the ZnHf2C (10-10) surface [No. 194] (5.6 Å film) was studied in DFT-LDA (remark: doubtful: it includes the strain energy of another functional's geometry), where its γ_surf equals 2.41 J m-2.